r²SCAN gives the (0 1 0) facet of LiTaO₂ (Cm, No. 8) a surface energy of 1.64 J/m2.
r²SCAN gives the (2 0 1) facet of Cs₂SnS₃ (Cmcm, No. 63) a surface energy of 0.16 J/m2.
r²SCAN gives the (1 0 1) facet of La₄Ru (I4₁/amd, No. 141) a surface energy of 0.65 J/m2.
r²SCAN predicts that the (213̄0) facet of Ni₆Ge₂B (P6̄2m, No. 189) (no spin) has a surface energy of 1.95 J/m2.
r²SCAN predicts that the (0001) facet of ErPt₃Ga₂ (P6₃/mmc, No. 194) has a surface energy of 1.35 J/m2.
r²SCAN predicts that the (100) surface of CaIr2SiAs (P4/nmm) has a surface energy of 1.07 J/m2.
r²SCAN predicts that the (01-15) surface of LiCuZnTe2 (R3m) has a surface energy of 0.24 J/m2.
r²SCAN gives the (111) surface of NaGdZn6V16O48 (C2) a surface energy of 0.62 J/m2.
r²SCAN gives the (2 0 1̄) facet of Zn₂Sn₃Ta₂O₁₃ (P1̄, No. 2) a surface energy of 1.34 J/m2.
r²SCAN gives the (0001) facet of AcAl₃ (P6₃/mmc, No. 194) a surface energy of 1.16 J/m2.
r²SCAN+rVV10 predicts that the (1 0 0) facet of ordered Cs₀.₅Rb₀.₅CO₂ (P2₁/c, No. 14) has a surface energy of 0.32 J/m2.
r²SCAN gives the (112̄0) facet of rhombohedral lanthanum aluminate (R3̄c, No. 167) a surface energy of 1.51 J/m2.